First-principles data

crystal, symmetry, method, shear modulus G [GPa], elastic modulus (E) [GPa], Poisson ratio (ν), density [g/cc], bulk modulus (K) [GPa], universal anisotropy, expt.
TiCoP, P21/m, r2SCAN meta-GGA, 135, 338, 0.25, 6.35, 224, 0.05, -
HoNiGe, Pnma, r2SCAN meta-GGA, 65.4, 165, 0.26, 9.50, 116, 0.20, -
Ti2Zn2C, No. 166, r2SCAN meta-GGA, 37.1, 100, 0.35, 5.66, 113, 9.6, -
Mn2CrO5, No. 13, r2SCAN+U, 97.9, 252, 0.29, 5.02, 196, 0.24, -
Sc3Co2Si4, No. 12, r2SCAN meta-GGA, 84.6, 209, 0.24, 4.41, 132, 0.49, -
magnesium nitride, No. 167, r2SCAN meta-GGA, 85.6, 208, 0.22, 2.80, 121, 0.12, "Mg3N2 (Mn2O3 type, Ia-3): density = 2.712 g/cm³"
NbVMn2, No. 225, r2SCAN meta-GGA, 59.5, 149, 0.25, 7.37, 98.4, 0.02, -
CaCrP2O7, No. 2, r2SCAN+U, 42.8, 109, 0.27, 3.32, 67.2, 1.7, -
CaNi2AsP, No. 107, r2SCAN meta-GGA, 62.9, 157, 0.25, 5.76, 104, 0.41, -
Sr2AgSn6, No. 38, r2SCAN meta-GGA, 25.3, 63.3, 0.25, 6.24, 42.5, 0.17, -
Hf3TiZn8, No. 156, r2SCAN meta-GGA, 77.8, 192, 0.24, 9.69, 122, 0.01, -
Sr3CaNb2O9, No. 14, r2SCAN meta-GGA, 68.9, 176, 0.28, 5.09, 131, 0.08, -
MnRuAs4, No. 10, r2SCAN meta-GGA, 81.2, 191, 0.18, 7.33, 94.7, 0.75, -
Ba2TaN3, No. 15, r2SCAN meta-GGA, 31.4, 81.3, 0.30, 6.79, 65.3, 0.69, -
Y2Ge, P-62m, r2SCAN meta-GGA, 43.7, 108, 0.24, 5.36, 68.4, 0.16, -
VGa3, No. 139, r2SCAN meta-GGA, 91.8, 223, 0.22, 7.51, 130, 0.15, -